DFT results

F solute at the (10$\bar{1}$1)[1$\bar{2}$10] symmetrical tilt grain boundary in hcp Ru, minimum-energy interstitial configuration, one solute per 0.66 nm² by DFT (r2SCAN) (remark: this method missed its lab check) → segregation energy from substitutional solution in bulk ruthenium (negative when the solute is bound) -0.04 eV
Mo at the Ru(0001)/TiN(111) coincidence interface with N-terminated TiN, areal solute density 1/1.01 nm⁻², commensurate 16:13 surface cells, θ = 13.9°, ε(TiN) = 0.3%, 0.3% by DFT-PBEsol (remark: not checked against measurements; an idealized interface, with no sites tried inside the TiN) → energy change on moving the solute from a substitutional site in bulk Ru to the most stable segregation site -1.15 eV
Co at the coincidence interface of Ru(0001) with O-terminated α-quartz SiO2(0001), most stable interstitial site, one solute atom per 0.82 nm², matched at 13:4 surface cells, rotated by 13.9°, SiO2 strained by -0.9% and -0.9% by DFT (r2SCAN) (remark: not checked against measurements; an idealized interface, with no sites tried inside the SiO2) → segregation energy from substitutional solution in bulk ruthenium (negative when the solute is bound) -0.65 eV
Ru(0001)/β-Si$_3$N$_4$(0001) CSL heterointerface containing S, lowest-energy interstitial site, 1 solute per 1.58 nm², 25:3 surface-cell coincidence, twist 30°, Si$_3$N$_4$ strain 2.6% and 2.6% by DFT (r2SCAN) (remark: not checked against measurements; an idealized interface, with no sites tried inside the Si3N4) → segregation energy from substitutional solution in bulk ruthenium (negative when the solute is bound) -1.57 eV
W at the coincidence interface of Ru(0001) with N-terminated WC-type TaN(0001), substituting for Ru 1.0 Å from the interface plane, one solute atom per 1.01 nm², matched at 16:13 surface cells, rotated by 13.9°, TaN strained by 2.2% and 2.2% by DFT (r2SCAN) (remark: not checked against measurements; an idealized interface, with no sites tried inside the TaN) → segregation energy from substitutional solution in bulk ruthenium (negative when the solute is bound) -0.30 eV
Mn at the coincidence interface of Ru(0001) with Si-terminated 3C-SiC(111), substituting on the most open Ru site, one solute atom per 0.76 nm², matched at 4:3 surface cells, rotated by 30°, SiC strained by 1.4% and 1.4% by DFT (r2SCAN) (remark: not checked against measurements; an idealized interface, with no sites tried inside the SiC) → segregation energy from substitutional solution in bulk ruthenium (negative when the solute is bound) -0.54 eV